At the PBEsol ΔSCF on r²SCAN+rVV10 geometries level, a surface O atom (bonded to H and 2 La, and to Ti of the adsorbate; 0.1 Å above the adsorbate-free surface's top heavy atom) beside the adsorbed product of the step O-H* + Ti(NMe2)4 → O-Ti(NMe2)3* + HNMe2 on hydroxyl-covered hexagonal La₂O₃(0001) bearing 10.0 OH groups per square nanometer (surface coverage 0.83 nm⁻²) (remark: its lab check passed, but had no case like this; one of several forms of this termination; the surface is metastable, as it has a lower form; the product may have lower forms; a little less sure, as it converged slowly) shows an O 1s binding energy (referenced to the vacuum level of the adsorbate-free surface, calibrated to one measured line) of 534.54 eV.

At the PBEsol ΔSCF on r²SCAN+rVV10 geometries level, an O atom (in CH3AlClO3; bonded to C and O; accepting an H bond from O) of the adsorbed product of the step O-AlMeCl* + O3 → O-AlCl(OOOMe)* (earlier: AlMe2Cl monomer binds at O-H and loses Me as CH4) on hydroxylated α-Al2O3(0001), with 15.3 bridging OH per nm² (coverage 0.73 per nm²) (remark: its lab check passed, but had no case like this; the product may have lower forms; less sure, as electrons probably drifted into a level that the hole pulls down) shows an O 1s binding energy (referenced to the vacuum level of the adsorbate-free surface, calibrated to one measured line) of 537.47 eV and an EB(O 1s) − EB(substrate O 1s) of 3.13 eV.

According to PBEsol ΔSCF on r²SCAN+rVV10 geometries, an O atom (bonded to C; accepting an H bond from O; one of 5 alike) of intact adsorbed Mo(CO)6 on hydroxylated monoclinic HfO2(-111), with 2.3 terminal OH, 2.3 bridging OH and 2.3 H2O per nm² (coverage 0.76 per nm²) (remark: its lab check passed, but had no case like this) has an O 1s binding energy (referenced to the vacuum level of the adsorbate-free surface, calibrated to one measured line) of 539.26 eV and an EB(O 1s) − EB(substrate O 1s) of 4.38 eV.

At the r²SCAN ΔSCF on r²SCAN+rVV10 geometries level, a surface O atom (bonded to 2 Zr, and to Hf of the adsorbate; 0.7 Å below the adsorbate-free surface's top heavy atom; one of 2 alike) beside the adsorbed product of the step O-Hf(NMe2)3* + H2O → O-Hf(NMe2)2(OH)* + HNMe2 (earlier: Hf(NMe2)4 binds at O-H and loses NMe2 as HNMe2) on hydroxylated monoclinic ZrO2(001), with 7.5 bridging OH per nm² (coverage 0.93 per nm²) (remark: its lab check passed, but had no case like this; the product may have lower forms) shows an O 1s binding energy (referenced to the vacuum level of the adsorbate-free surface, calibrated to one measured line) of 534.65 eV, an EB(O 1s) − EB(substrate O 1s) of -0.37 eV, an O 1s BE shift from the substrate line (initial-state part only) of -0.48 eV and a screening component of the substrate-referenced oxygen 1s binding-energy shift of 0.11 eV.

According to r²SCAN ΔSCF on r²SCAN+rVV10 geometries, an O atom (in C3H7O2V; bonded to V) of the adsorbed product of the step O-VO(OiPr)2* + H → O-VO(OiPr)* + iPrOH (earlier: VO(OiPr)3 binds at O-H and loses OiPr as iPrOH) on low-cristobalite SiO₂ (101) facet terminated by single silanols at 4.9/nm² (surface coverage 0.61 nm⁻²) (remark: its lab check passed, but had no case like this; the product may have lower forms) has an O 1s binding energy (referenced to the vacuum level of the adsorbate-free surface, calibrated to one measured line) of 536.16 eV, an EB(O 1s) − EB(substrate O 1s) of -1.81 eV, an O 1s BE shift from the substrate line (initial-state part only) of -0.66 eV and a screening component of the substrate-referenced oxygen 1s binding-energy shift of -1.15 eV.

At the r²SCAN ΔSCF on r²SCAN+rVV10 geometries level, a surface O atom (bonded to H, and to Mo of the adsorbate; donating an H bond to O; 2.3 Å above the adsorbate-free surface's top heavy atom) beside reacted MoO2Cl2 (split into ClHMoO3 (with OH from the slab, with no bond to the surface) and Cl (on Zn)) on hydroxylated ZnO(10-10) surface of wurtzite with 3.0 terminal OH, 3.0 bridging OH and 3.0 H₂O molecules per nm² (surface coverage 0.75 nm⁻²) (remark: its lab check passed, but had no case like this; other products may be lower; less sure, as electrons probably drifted into a level that the hole pulls down) shows an O 1s binding energy (referenced to the vacuum level of the adsorbate-free surface, calibrated to one measured line) of 536.71 eV, an EB(O 1s) − EB(substrate O 1s) of 1.76 eV and a screening component of the substrate-referenced oxygen 1s binding-energy shift of 0.91 eV.

At the r²SCAN ΔSCF on r²SCAN+rVV10 geometries level, a surface O atom (bonded to H and Si, and to In of the adsorbate; donating an H bond to O; 0.1 Å below the adsorbate-free surface's top heavy atom) beside intact adsorbed InCl3 on dimerized Si(100) (2×1) fully covered by OH/H pairs, one per dimer, with the OH groups in line along one side of the row (surface coverage 0.85 nm⁻²) (remark: its lab check passed, but had no case like this; the surface is metastable, as it has a lower form) shows an O 1s binding energy (referenced to the vacuum level of the adsorbate-free surface, calibrated to one measured line) of 537.32 eV.

According to HSE06 ΔSCF on r²SCAN+rVV10 geometries, an O atom (bonded to C and Ti; one of 2 alike) of intact adsorbed Ti(OiPr)4 on bare (0001) face of beta-Si₃N₄ (surface coverage 0.67 nm⁻²) (remark: its lab check passed, but had no case like this; the surface is metastable, as it has a lower form) has an O 1s binding energy (referenced to the vacuum level of the adsorbate-free surface, calibrated to one measured line) of 537.05 eV.

At the HSE06 ΔSCF on r²SCAN+rVV10 geometries level, an O atom (bonded to H and C; donating an H bond to O) of intact adsorbed acetic acid on adsorbate-free In₂O₃(111) in the bixbyite structure (surface coverage 0.56 nm⁻²) (remark: at best metastable, as a reacted form is lower) shows an O 1s binding energy (referenced to the vacuum level of the adsorbate-free surface, calibrated to one measured line) of 536.98 eV and an EB(O 1s) − EB(substrate O 1s) of 2.08 eV.

According to r²SCAN ΔSCF on r²SCAN+rVV10 geometries, a surface O atom (bonded to H and 3 Y; 0.2 Å above the adsorbate-free surface's top heavy atom) beside reacted MeOH (split into CH3O (on Y) and H (on O)) on adsorbate-free Y₂O₃(111) in the bixbyite structure (surface coverage 0.52 nm⁻²) (remark: its lab check passed, but had no case like this; other products may be lower) has an O 1s binding energy (referenced to the vacuum level of the adsorbate-free surface, calibrated to one measured line) of 536.50 eV, an EB(O 1s) − EB(substrate O 1s) of 2.69 eV, an O 1s BE shift from the substrate line (initial-state part only) of 1.31 eV and a screening component of the substrate-referenced oxygen 1s binding-energy shift of 1.38 eV.

According to RPBE ΔSCF on r²SCAN+rVV10 geometries, an O atom (in C11H19O2; bonded to C, and to 2 Mo of the surface; one of 2 alike) of reacted 2,2,6,6-tetramethyl-3,5-heptanedione (enol) (split into C11H19O2 (on Mo) and H (on O)) on 0.5 ML O(3-fold hollow)/Mo(110)-(2×1) (surface coverage 0.55 nm⁻²) (remark: its lab check passed, but had no case like this; other products may be lower) has an O 1s core-level binding energy relative to EF (calibrated against one experimental peak) of 532.09 eV.

According to PBEsol ΔSCF on r²SCAN+rVV10 geometries, an O atom (bonded to N, and to W of the surface) of intact adsorbed N2O on bare W(110) (coverage 0.88 per nm²) (remark: its lab check passed, but had no case like this; at best metastable, as a reacted form is lower) has an O 1s core-level binding energy relative to EF (calibrated against one experimental peak) of 530.88 eV.

At the r²SCAN ΔSCF on r²SCAN+rVV10 geometries level, a surface O atom (bonded to Ti, and to Ti of the adsorbate; 0.3 Å above the adsorbate-free surface's top heavy atom) beside the adsorbed product of the step O-H* + Ti(OEt)4 → O-Ti(OEt)3* + EtOH on hydroxylated (001) surface of anatase TiO₂ with 4.7 terminal OH groups per nm² (surface coverage 0.78 nm⁻²) (remark: its lab check passed, but had no case like this; the real surface's full reconstruction is left out; the product may have lower forms) shows an O 1s binding energy (referenced to the vacuum level of the adsorbate-free surface, calibrated to one measured line) of 535.38 eV, an EB(O 1s) − EB(substrate O 1s) of -0.28 eV, an O 1s BE shift from the substrate line (initial-state part only) of -0.50 eV and a screening component of the substrate-referenced oxygen 1s binding-energy shift of 0.22 eV.

At the PBEsol ΔSCF on r²SCAN+rVV10 geometries level, a surface O atom (bonded to H, and to C of the adsorbate; donating an H bond to O; 0.7 Å above the adsorbate-free surface's top heavy atom) beside reacted hexafluoroacetylacetone (enol) (turned into C5H3F6O3 (with OH from the slab, on Ge)) on dimerized Ge(100) (2×1) fully covered by OH/H pairs, one per dimer, with the OH groups in line along one side of the row (surface coverage 0.78 nm⁻²) (remark: its lab check passed, but had no case like this; other products may be lower) shows an O 1s binding energy (referenced to the vacuum level of the adsorbate-free surface, calibrated to one measured line) of 537.24 eV.

At the r²SCAN ΔSCF on r²SCAN+rVV10 geometries level, an O atom (in C5H2F5O2; bonded to H and C, and to Al of the surface; donating an H bond to O) of reacted hexafluoroacetylacetone (enol) (split into C5H2F5O2 (on Al and N) and F (on Al)) on bare, unpassivated (10-10) AlN (surface coverage 1.08 nm⁻²) (remark: its lab check passed, but had no case like this; other products may be lower) shows an O 1s binding energy (referenced to the vacuum level of the adsorbate-free surface, calibrated to one measured line) of 539.41 eV.

At the r²SCAN ΔSCF on r²SCAN+rVV10 geometries level, a surface O atom (bonded to H and Ga, and to Ti of the adsorbate; accepting an H bond from O, donating an H bond to O; 0.6 Å below the adsorbate-free surface's top heavy atom) beside the adsorbed product of the step O-H* + Ti(NMe2)4 → O-Ti(NMe2)3* + HNMe2 on hydroxyl-covered β-Ga₂O₃(010) slab with 5.8 terminal and 5.8 bridging OH per nm² of surface (surface coverage 0.73 nm⁻²) (remark: its lab check passed, but had no case like this; the product may have lower forms) shows an O 1s binding energy (referenced to the vacuum level of the adsorbate-free surface, calibrated to one measured line) of 536.41 eV, an EB(O 1s) − EB(substrate O 1s) of 0.67 eV, an O 1s BE shift from the substrate line (initial-state part only) of 0.07 eV and a screening component of the substrate-referenced oxygen 1s binding-energy shift of 0.60 eV.

At the HSE06 ΔSCF on r²SCAN+rVV10 geometries level, an O atom (bonded to H and O) of intact adsorbed H2O2 on bare InP(110) (coverage 0.68 per nm²) (remark: its lab check passed, but had no case like this; at best metastable, as a reacted form is lower; less sure, as electrons probably drifted into a level that the hole pulls down) shows an O 1s binding energy (referenced to the vacuum level of the adsorbate-free surface, calibrated to one measured line) of 538.14 eV.

According to PBEsol ΔSCF on r²SCAN+rVV10 geometries, a surface O atom (bonded to Ga, and to Si of the adsorbate; 0.4 Å below the adsorbate-free surface's top heavy atom; one of 2 alike) beside the adsorbed product of the step O-H* + O-SiCl3* → (O)2SiCl2* + HCl (earlier: SiCl4 binds at O-H and loses Cl as HCl) on amorphous InGaZnO4 with 6.9 OH per nm² (coverage 0.86 per nm²) (remark: its lab check passed, but had no case like this; one small patch, and a learned potential made the glass; the surface is metastable, as it has a lower form; the product may have lower forms) has an O 1s binding energy (referenced to the vacuum level of the adsorbate-free surface, calibrated to one measured line) of 536.04 eV and an EB(O 1s) − EB(substrate O 1s) of 1.39 eV.

According to r²SCAN ΔSCF on r²SCAN+rVV10 geometries, an O atom (bonded to 2 O) of intact adsorbed O3 on bare, unpassivated (110) GaAs (surface coverage 0.74 nm⁻²) (remark: its lab check passed, but had no case like this; at best metastable, as a reacted form is lower; a bond of the surface opens; less sure, as electrons probably drifted into a level that the hole pulls down) has an O 1s binding energy (referenced to the vacuum level of the adsorbate-free surface, calibrated to one measured line) of 538.31 eV.

At the PBEsol ΔSCF on r²SCAN geometries level, an O atom (bonded to 1 Hf at 2.05 Å and 2 W at 2.07 to 2.14 Å; 0.1 Å from the defect's centre; 1.4 Å outside the electrode's outer plane that the polarization points away from) at an O vacancy (1.4 Å outside the electrode's outer plane that the polarization points away from) in a stack of orthorhombic Hf₀.₅Zr₀.₅O₂ capacitor with W(001) electrodes and 6.0 excess oxygen atoms per nm² (remark: atoms' shifts narrowly missed their lab check; one small model of the interface; the stack has a lower, rebuilt form; atoms move off their sites; the defect has rebonded away from its first site; the oxide's binding energies are probably too high) shows an O 1s BE (vs. EF, calibrated to one measured line) of 530.73 eV.

At the HSE06 ΔSCF on r²SCAN+rVV10 geometries level, a surface O atom (bonded to H and Sn, and to Zn of the adsorbate; donating an H bond to O; 0.1 Å above the adsorbate-free surface's top heavy atom) beside the adsorbed product of the step O-ZnEt* + H2O → O-Zn(OH)* + C2H6 (earlier: ZnEt2 binds at O-H and loses Et as C2H6) on hydroxylated rutile SnO₂(110) (OH_t 4.7 nm⁻², OH_br 4.7 nm⁻²) (surface coverage 0.78 nm⁻²) (remark: its lab check passed, but had no case like this; the product may have lower forms) shows an O 1s binding energy (referenced to the vacuum level of the adsorbate-free surface, calibrated to one measured line) of 537.13 eV and an EB(O 1s) − EB(substrate O 1s) of 1.09 eV.

At the r²SCAN ΔSCF level, an O atom (bonded to 1 Si at 1.72 Å and 2 Al at 1.84 Å; bonded to the added Si; 3.9 Å into the amorphous Al2O3 from the electrode's outer plane) at Si on Al's site (2.9 Å into the amorphous Al2O3 from the electrode's outer plane) in a stack of amorphous Al₂O₃ layer between (001)-oriented TaN electrodes with an additional 4.8 oxygen atoms per square nanometre (remark: atoms' shifts narrowly missed their lab check; one small model of the interface; the stack has a lower, rebuilt form; the oxide's binding energies are probably too high) shows an O 1s BE (vs. EF, calibrated to one measured line) of 533.38 eV.

At the PBEsol ΔSCF on r²SCAN+rVV10 geometries level, an O atom (in C8H21HfO4; bonded to C and Hf; O-C 1.41 Å, O-Hf 1.94 Å; one of 2 alike) of reacted Hf(OEt)4 (turned into C8H21HfO4 (with H from the slab, on Ru)) on H/Ru(0001) (1 ML, fcc hollow) (surface coverage 0.63 nm⁻²) (remark: its lab check passed, but had no case like this; other products may be lower) shows an O 1s core-level binding energy relative to EF (calibrated against one experimental peak) of 530.81 eV.